Simulation summary

Formula; Symmetry; System; Theory; Remark; Result
near-interface Si dangling bond with three O back-bonds at SiO2/Si-strained Si0.75Ge0.25(001); -; 3.6 Å into the amorphous SiO2 from interface 2, total charge 0, reaction: Si• + H2 → Si-H + H; RPBE; "one path at one site in one model; the products have a lower arrangement; the same calculation in HSE06 missed its lab check"; "E_a,rev 0.00 eV; total-energy change from initial to final state 0.57 eV"
amorphous InGaZnO4 with a low mass density of 5.24 g cm⁻³; -; O atom (bonded to 3 In and 1 Zn at 2.02 to 2.22 Å), non-defective cell, melt-quench realization 2; LAK on r2SCAN geometries; "such values missed their lab check; a learned potential made the glass"; nuclear quadrupole coupling constant C_Q of ¹⁷O 1.80 MHz
gas-phase reaction e + RuI2(CO)4 → CO⁺ + RuI2(CO)3 + 2e; -; -; ωB97M-V//ωB97X-D3(BJ); not checked against measurements; reaction threshold energy from thermochemistry at 0 K 15.51 eV
pseudomorphic Fe film on Os(0001); -; 3-ML overlayer; r2SCAN+rVV10; -; "work function 4.46 eV; closest film–substrate contact to Os, first film layer 2.61 angstrom; average Bader charge of the first-layer atoms 0.23 e; unsigned Hirshfeld spin moment per atom in the outermost layer 3.06 μ_B; ε_d − E_F (top layer) -1.27 eV"
regular Ga-O bonding site near the all-amorphous interface of Al2O3 on In3GaZn2O8; -; 0.4 Å into the amorphous Al2O3 from interface 1, total charge 0, reaction: Ga-O + H2O → Ga-OH + H-O; HSE; "one path at one site in one model; not checked against measurements"; forward reaction barrier 0.87 eV
hydrogenated amorphous silicon carbonitride (SiCN:H) with 39% H (modelled as Si36N22C28H54); -; one NH3 molecule, at one cell's lowest site, centred 0.33 Å from the nearest atom of the undisturbed glass, closest contact N to Si 1.80 Å, at rest; r2SCAN+rVV10; "the glass is a bond-switching model; bonds of the glass change"; "net charge of the molecule from Bader analysis -0.09 e; maximum intramolecular bond distance 1.073 angstrom; largest atomic displacement u_max (glass atoms only) 2.34 angstrom; ΔE_strain of the amorphous host 1.49 eV"
Ir_6 on clean NiAl(110); -; lowest in energy among the flat-lying isomers; r2SCAN+rVV10; the program warned about an electronic state; "minimum Ir–Ir distance within the cluster 2.51 angstrom; shortest distance to a surface Al atom 2.37 angstrom; Q_Bader of the cluster -5.10 e; cluster net spin magnetic moment from Hirshfeld analysis 2.3 μ_B; E_adh (vs. isolated cluster at its as-adsorbed geometry, positive if bound) 17.73 eV"
AlSb; F-43m; C on Al's site, charge +1, no free-carrier scattering, 1e20 defects/cm³; HSE06 (partly with r2SCAN force constants) + T-matrix and Boltzmann transport; "the same calculation in r2SCAN missed its lab check on dopants that give free carriers; the defect's scattering is probably a little low"; κ_L (300 K, defect IFC perturbation only) 32.7 W/m-K
an isolated pair of neutral Co and Pt atoms; -; lowest electronic state found, the interaction energy over the bare nuclei's repulsion; scalar-relativistic r2SCAN; "not checked against measurements; r2SCAN's free Co atom has a configuration that isn't the lowest in CCSD(T); lacks spin-orbit coupling, which matters here"; "φ(r = 1.6 Å) 0.000248; φ(r = 1.8 Å) -5.18e-05; φ(r = 2 Å) -0.000195"
diamond (C); -; Si(C), electrically neutral, 1x10^20 defects/cc; r2SCAN + T-matrix and Boltzmann transport; this method missed its lab check; "lattice thermal conductivity κ_L at 200 K 2000 W/m-K; lattice thermal conductivity κ_L at 400 K 682 W/m-K; lattice thermal conductivity κ_L at 600 K 515 W/m-K"
amorphous indium gallium oxide with an atomic In:Ga ratio of 1:1; -; "In atom (bonded to 6 O; 3.24 Å from the defect) at interstitial H (charge -1; as H on metal; nearest metals Ga at 1.6 Å, Ga at 2.0 Å, Ga at 2.8 Å, In at 3.2 Å and In at 3.2 Å)"; LAK on r2SCAN geometries; "such values missed their lab check, which had only other elements; a learned potential made the glass; usually not the lowest form at this charge"; nuclear quadrupole interaction constant C_Q(¹¹⁵In) -241 MHz
pair of neutral Re and Au atoms in vacuum; -; for the lowest-energy unrestricted determinant found; scalar-relativistic r2SCAN; -; "net unpaired electron count at an internuclear distance of 0.45 Å 0.00; net unpaired electron count at an internuclear distance of 0.5 Å 2; net unpaired electron count at an internuclear distance of 0.6 Å 2; net unpaired electron count at an internuclear distance of 0.7 Å 4; net unpaired electron count at an internuclear distance of 0.8 Å 4; net unpaired electron count at an internuclear distance of 0.9 Å 4"
amorphous Si3N4 with surface densities of 4.3 NH2 and 4.3 NH per nm²; -; "reaction [C2H3O2]* + Mo(C6H6)2 → [C2H3O2]Mo(C6H6)* + C6H6 at a full inhibitor layer of acetic acid (bound by AcOH + NH2* → C2H3O2* + NH3; 4.3 per nm²), less one molecule per cell,, cell footprint 1.16 nm², gas pressure set to 10 Pa"; transition-state theory on ωB97M-V//r2SCAN+rVV10; "not checked against measurements; from a constrained structure, not a true saddle; its edge-sharing tetrahedra may be unusually reactive; one patch of a glass that a learned potential made; the slab has a lower form; the true top may be higher; with estimated vibrations"; "Arrhenius activation energy of the surface reaction starting from the adsorbed state at 250 °C 0.75 eV; lg(k/s⁻¹) for the reaction starting from the adsorbed state, 250 °C 5.0"
bare Mo(110) slab; -; "reaction [C4H9O3P]H* + MoOCl4 → [C4H9O3P]MoOCl3* + HCl at a full inhibitor layer of butylphosphonic acid (bound by BuPO3H2 → PC4H10O3* + ½ H2; 5.9 per nm²), less one molecule per cell,, cell footprint 1.54 nm², gas pressure set to 10 Pa"; transition-state theory on optB88-vdW//r2SCAN+rVV10; "not checked against measurements; each molecule is taken to wait as the bound ion; from a constrained structure, not a true saddle; its electronic state is in doubt; the adsorbed precursor is ionized, so this holds only at about one per cell; the final products' energy is unknown; the reference layer relaxed to a lower form; with estimated vibrations"; "lg(r_net / s⁻¹) per site, competing pathways excluded, T = 250 °C -20.8; lg(r_net / s⁻¹) per site, competing pathways excluded, T = 400 °C -13.5; lg(r_net / s⁻¹) per site, competing pathways excluded, T = 550 °C -8.8"
substitutional Zn at a site 2.2 Å below the Ta(110) surface; -; -; BEEF-vdW on rescaled rev-vdW-DF2 geometries; the same calculation in rev-vdW-DF2 missed its lab check on pure metals; "ΔE_sub (Zn from Zn(s), Ta to Ta(s)) 0.75 eV; ΔE_seg (this site minus the equivalent site at 4.6 Å depth) 0.30 eV"
GaSb; F-43m; Sn_Sb at the (110) APB, q = -1; PBEsol on rescaled r2SCAN geometries (VASP); not checked against measurements; E_seg at the site nearest the fault plane, negative for binding -0.192 eV
diamond cubic Si; Fd-3m; In on Si's site next to a vacancy of Si, net spin 1 μB at charge 0 and 2 μB at charge -1; HISS; "it has rearranged away from the named sites; the spin is unsure; such values missed their lab check"; "photoluminescence linewidth at 0 K for recombination of a conduction-band electron with the defect in charge state 0 0.04 eV; emission linewidth at 0 K for hole capture by the -1 charge state 0.05 eV"
clean GaN (11-20); -; "reaction NH3(g) → NH2* + H* (dissociative adsorption; NH2 goes to the Ga atom and H to the N atom) at two bonded surface atoms (bare Ga and bare N), 1.14 nm² surface cell"; RPBE//r2SCAN+rVV10; r2SCAN+rVV10 missed its lab check on barriers; "forward reaction barrier from the adsorbed state 1.31 eV; TS energy vs. separated reactants 0.22 eV; E_a,rev 0.99 eV"
polar orthorhombic (Pca21) Hf0.5Zr0.5O2 with Al on 6.25% of the cation sites, compensating vacancies on 1.56% of the O sites and uncompensated vacancies on 3.12% of the O sites; -; stress-free, one quasi-random Hf15Zr15Al2O61 cell; HSE; not checked against measurements; "one third of the trace of the static dielectric tensor at fixed strain 24.3; mean high-frequency relative permittivity 4.78; static dielectric constant for E ∥ a (long axis), clamped cell 20.7; static dielectric constant along b at fixed strain 25.6; ε_cc(0) at fixed strain, c being the polar axis 26.5"
amorphous SiO2 with 4.1 OH/nm²; -; "reaction O-H* + Mo(cht)(CO)3 → O-Mo(CO)3(cht·H)* (Mo(cht)(CO)3 = tricarbonyl(cycloheptatriene)molybdenum) at a full inhibitor layer of trimethoxy(propyl)silane (bound by Si(nPr)(OMe)3 + H* → SiC5H13O2* + CH4O; 2.8 per nm²), less one molecule per cell,, 1.45 nm² supercell"; HSE06-D3(BJ)//r2SCAN+rVV10; "not checked against measurements; one patch of a glass that a learned potential made; the slab has a lower form"; reaction energy before product desorption, relative to the separated reactants -0.31 eV
Ir; Fm-3m; I diffusing interstitially, path through substitutional I formed by Ir kick-out, highest saddle of the 3D percolating pathway, 4 Ir adjacent to I, host Ir in off-lattice positions; r²SCAN; -; "ħω of I (softer of two modes perpendicular to the path, fixed host) 36 meV; higher vibrational energy ħω of I perpendicular to the migration path (host atoms fixed) 37 meV"
adsorbed NO on the Si termination of C49-TiSi2(021) (indexed with a < c < b); -; -; RPBE//rev-vdW-DF2; "the same calculation in rev-vdW-DF2 missed its lab check on binding energies; the surface itself rearranges"; "G_ads (harmonic), 10 Pa, 200 °C -0.47 eV; G_ads (harmonic), 10 Pa, 300 °C -0.21 eV; G_ads (harmonic), 10 Pa, 400 °C 0.05 eV"
the gas-phase dissociative ionization e⁻ + SiMe3Br → SiMe3⁺ + Br + 2 e⁻; -; -; B2GP-PLYP-D3(BJ)//ωB97X-D3(BJ); not checked against measurements; reaction threshold energy from thermochemistry at 0 K 10.45 eV
pair of neutral F and Pb atoms in vacuum; -; lowest state found, E_int/V_nn, with V_nn the nuclear repulsion energy; scalar-relativistic r2SCAN; "not checked against measurements; lacks spin-orbit coupling, which matters here"; "φ(r = 1.5 Å) 0.000412; φ(r = 1.6 Å) -9.01e-05; φ(r = 1.8 Å) -0.000655"